- CHOH* → CH* + OH* on Ru(10$\bar{1}$1): r2SCAN+rVV10//rev-vdW-DF2 (remark: not checked against measurements) reaction energy (each species adsorbed separately) -1.94 eV
- anatase TiO$_2$, hydrogen interstitial defect (H$_{i}$), energetically preferred configuration in each charge state: DFT-HSE06 (remark: not checked against measurements) change in formation energy at a hydrostatic volume change of -1.5% (charge +1, Fermi level at the valence band top) 53 meV, change in formation energy at -2% biaxial strain in the (001) plane (charge +1, Fermi level at the valence band top) 22 meV, change in formation energy at -1% strain under uniaxial stress along [100] in the most favourable orientation (charge +1, Fermi level at the valence band top) -5 meV
- Si–Si bond cleavage in the SiGe cluster model Si(GeH$_3$)$_2$(OH)-SiH$_3$ by OH⁻ in aqueous solution, 3 additional explicit H₂O, etchant at 1 mol L⁻¹, associative reaction path: r2SCAN-D4/SMD//B3LYP-D4 (remark: this method missed its lab check) Gibbs energy of the reactant complex relative to the separated reactants (25 °C) -20.0 kJ/mol, Gibbs energy of the first transition state relative to the separated reactants (Si-O forms, 25 °C) 37.2 kJ/mol, Gibbs energy of the first intermediate relative to the separated reactants (adduct, 25 °C) 4.9 kJ/mol, Gibbs energy of the second transition state relative to the separated reactants (Si-Si breaks, 25 °C) 27.0 kJ/mol, Gibbs energy of the second intermediate relative to the separated reactants (with the bond broken and a new group on the center, 25 °C) 6.4 kJ/mol, Gibbs energy of the third transition state relative to the separated reactants (H transfer, 25 °C) -2.0 kJ/mol
- lone K adatom on a suspended 1T-PtSe$_2$ sheet, one layer thick, with a single Pt vacancy: rev-vdW-DF2 on r2SCAN+rVV10 geometries (remark: the same calculation in r2SCAN+rVV10 missed its lab check; the highest hop lies on one face, not in the crossing) energy relative to the free atom (at the transition state for passing through) -1.16 eV, energy relative to an adatom on the pristine sheet (at the transition state for passing through) 0.63 eV
- bare RuAl(110), C atom (bonded to 3 H and C; one of 2 alike) of intact adsorbed tricarbonyl(2,3-dimethylbutadiene)ruthenium, coverage 1.00 per nm²: r2SCAN on r2SCAN+rVV10 geometries (remark: at best metastable, as a reacted form is lower) Bader charge of C (ground state) -0.01 e, range of the initial-state C 1s shifts over the like atoms (highest less lowest) 0.09 eV
- hydroxylated monoclinic ZrO$_2$($\bar{1}$11) with 4.5 bridging OH/nm², reaction O-H* + Ti(NMe2)4 → O-Ti(NMe2)3* + HNMe2 (first ligand exchange), 1.33 nm² supercell: r2SCAN+rVV10 zero-point correction to the activation barrier (from the adsorbed state) -0.09 eV, zero-point correction to the transition-state energy (relative to the separated reactants) -0.06 eV, zero-point correction to the adsorption energy before reaction 0.03 eV, zero-point correction to the reaction energy (from the separated reactants to the separated products) 0.02 eV
- 4H-SiC, boron dopant on a silicon site next to a boron dopant on a silicon site (BSi–BSi), energetically preferred configuration in each charge state: DFT-r2SCAN (remark: not checked against measurements) lowest principal value of the elastic dipole (positive if it expands the crystal) (charge -1, Fermi level at the valence band top) -18.4 eV, middle principal value of the elastic dipole (positive if it expands the crystal) (charge -1, Fermi level at the valence band top) -15.6 eV, highest principal value of the elastic dipole (positive if it expands the crystal) (charge -1, Fermi level at the valence band top) -9.7 eV
- diffusion of the Al vacancy along the coincidence interface of RuAl(110) with Ti-terminated TiN(111), commensurate 13:21 interface supercell, rotated 11.3°, TiN strained 1.7%/-1.2%: DFT-r2SCAN (remark: this method missed its lab check; an idealized interface; not relaxed in its magnetic state) segregation energy from the same defect in bulk RuAl (negative if bound) -0.91 eV